Compound; System; Method; Remark; Result
α-cristobalite SiO2(101) with 4.9 Q3 silanols (single Si-OH) per nm²; "reaction O-SiHMe2* + O3 → O-SiHMe(OOOMe)* (oxidant's insertion; following O-H* + SiH2Me2 → O-SiHMe2* + H2; the grafted Si is bonded to one O of the surface), 1.63 nm² supercell"; r2SCAN+rVV10; not checked against measurements; "adsorption energy before reaction (negative if bound) -0.38 eV; reaction energy (from the separated reactants to the product, at the best site found) -3.20 eV"
Ge(110) with H termination away from the reaction site; reaction Ga(C2H5)3(g) → Ga(C2H5)2* + C2H5* (dissociative adsorption) at two bonded surface atoms (bare Ge and bare Ge), 1.36 nm² supercell; HSE06-D3(BJ)//r2SCAN+rVV10; not checked against measurements; "adsorption energy before reaction (negative if bound) -0.94 eV; reaction energy (from the separated reactants to the product) -2.36 eV"